{"compound": "Al_Si defect near the interface of SiO₂ with the polar faces of Al₀.₂₅Ga₀.₇₅N", "system": "a-SiO₂, 1.7 Å from interface 1 on metal-polar Al₀.₂₅Ga₀.₇₅N(0001), site with 4 O neighbours", "method": "TASK", "remark": "one site in one model; one charge is only metastable; involves a charge at which the stack's own anions bond to each other; the same calculation in HSE06 missed its lab check", "transition level above valence band of Al0.25Ga0.75N (+1/0) [eV]": -0.26}